Simulation summary

Task: estimate the OFR2 result for orthorhombic CaRhSe₃ (Cmcm, #63) (remark: doubtful: it includes the strain energy of another functional's geometry).
Answer: ΔE_f -1.0 eV per atom

Q: What does GGA-PBEsol give for monoclinic Mg₂SnSi₂O₈ (C2/m, #12) (constrained to the Mg₂SnGe₂O₈ lattice)?
A: The calculated bandgap is 2.9 eV.

Task: estimate the vdW-DF-cx result for monoclinic As₂SSe₂ (C2/m, #12).
Answer: atomic volume 23 Å3/atom

Task: estimate the GGA-PBEsol result for monoclinic KH₂PO₃Se (Cm, #8) (remark: without LO-TO splitting).
Answer: highest optical phonon frequency at Γ 2299 cm^-1

Q: What does LDA give for rhombohedral Mn₃Fe₂Pd₂ (R3m, #160) (constrained to the Mn₃Fe₂Co₂ lattice)?
A: The density of states within about 0.2 eV of the Fermi energy is 1.326 states/eV per atom.

Q: What does HSE give for tetragonal Ni₉GeSb₂ (P4/mmm, #123) (uniaxial strain ε = -3% along [001])?
A: The density of states within about 0.4 eV of the Fermi energy is 0.415 states/eV per atom, the energy difference ΔE with respect to the unstrained lattice is 5.552 meV atom⁻¹ and the uniaxial normal stress (compression negative) is -4.497 GPa.

Task: estimate the RPA@r2SCAN result for tetragonal PtAlIn (P4/nmm, #129).
Answer: ΔE_f -0.7 eV per atom

Q: What does GGA-PBEsol give for monoclinic In₄SSe₅ (C2/m, #12)?
A: The atomic volume is 25 Å3/atom.

Q: What does r²SCAN give for orthorhombic TiMo₅NiPt (Pmm2, #25) (constrained to the TiTa₅NiPt lattice)?
A: The average nearest-neighbor distance is 2.569 Å and the mean Mo-site bond distance (CN = 14) is 2.959 Å.

Q: What does BEEF-vdW give for V2MoSi5C8 (R3m) (remark: doubtful: it includes the strain energy of another functional's geometry)?
A: The ΔE_f is 0.0 eV per atom.

Q: What does GGA-PBEsol give for BaTl4Sb2 (C2/m)?
A: The atomic volume is 32 Å3/atom.

Task: estimate the r2SCAN+D3(BJ) result for trigonal Ti₂Pt₃S₃Se₇ (P3m1, #156) (under 1 GPa).
Answer: (V − V_0)/V_0 -2.928 %

Q: What does PET-OMat-S (machine-learned potential) give for LuCoAl2 (Cmcm)?
A: The Hill shear modulus is 46.74 GPa, the Hill-averaged Young's modulus is 120.6 GPa, the Poisson's ratio (Hill) is 0.290, the aggregate compressional wave velocity V_P is 4.729 km s⁻¹, the polycrystalline shear wave velocity is 2.572 km s⁻¹ and the θ_D^el is 332.8 K.

Task: estimate the HSE result for cubic TiPdPb (F4̄3m, #216).
Answer: calculated bandgap 0.6 eV

Q: What does r²SCAN give for trigonal BaIrGeO₆ (P312, #149) (+1% (0001) biaxial strain)?
A: The lattice strain Δd/d_0 of the (0001) planes is -0.947 %.

Q: What does CAM-B3LYP give for rhombohedral CdHg₂S₂Se (R3m, #160)?
A: The calculated E_g (direct) is 3.064 eV.

Task: estimate the GGA-PBEsol result for monoclinic Hf₄ZrTiN₄O₆ (Cm, #8).
Answer: atomic volume 13 Å3/atom

Task: estimate the MACE-MPA-0 (machine-learned potential) result for VNb2CN2 (P-3m1).
Answer: atomic volume 10 Å3/atom

Task: estimate the HSE06+D3 result for monoclinic SnPt₂O₆ (C2/m, #12) (shear strain of +3% between the [001] and [010] directions).
Answer: average nearest-neighbor distance 2.016 Å, smallest first-neighbour distance of oxygen 2.009 Å and largest O–ligand distance in the first coordination shell 2.098 Å

Q: What does HSE give for trigonal Pt₂Pd₃Si₄ (P3m1, #156) (under 2.5 GPa)?
A: The atomic volume is 16 Å3/atom.

Task: estimate the r²SCAN result for cubic TaCoCu₄ (F4̄3m, #216).
Answer: bulk modulus B_0 206 GPa

Q: What does PET-OMAD-S (machine-learned potential) give for Ta2Nb7 (C2/m) (at 6 GPa)?
A: The atomic volume is 17 Å3/atom.

Q: What does MACE-MPA-0 (machine-learned potential) give for tetragonal K₂BaIrO₄ (I4̄m2, #119) (+1% (001) biaxial strain)?
A: The atomic volume is 18 Å3/atom.

Task: estimate the r²SCAN result for orthorhombic NiCuAl (Imma, #74).
Answer: atomic volume 12 Å3/atom

Task: estimate the mBEEF result for rhombohedral Nb₂Co₃NiSi₆ (R3m, #160) (constrained to the V₂Co₃NiSi₆ lattice).
Answer: density of states within about 0.4 eV of the Fermi energy 0.344 states/eV per atom

Q: What does PET-OMat-S (machine-learned potential) give for monoclinic Ru₃CoCu₆Al₂ (Cm, #8)?
A: The lowest Γ-point phonon frequency excluding acoustic modes (imaginary reported as negative) is 85.40 cm^-1.

Task: estimate the HSE result for In2Si2O7 (Fd-3m) (+2% biaxial strain in the (001) plane).
Answer: calculated bandgap 3.5 eV

Q: What does r²SCAN give for Pd2TeSeS2 (P1) (P1 order with 44% unlike pairs) (remark: doubtful: the gap is so narrow that the bands may be crossed or inverted)?
A: The calculated bandgap is 0.1 eV.

Q: What does GGA-PBEsol give for hexagonal Nb₆ZnBi₂ (P6̄2m, #189)?
A: The lowest Γ-point phonon frequency excluding acoustic modes (imaginary reported as negative) is 42.55 cm^-1.

Task: estimate the r²SCAN result for monoclinic Ba₂Ir₂Al₇Sn (P2/m, #10).
Answer: ΔE_f -0.5 eV per atom

Task: estimate the r2SCAN+D4 result for C5H5FBrN (P21/m) (at 1.5 GPa).
Answer: calculated E_g (direct) 2.742 eV

Q: What does GGA-PBEsol give for orthorhombic ZrRhPdPt (Pmmm, #47)?
A: The atomic volume is 15 Å3/atom.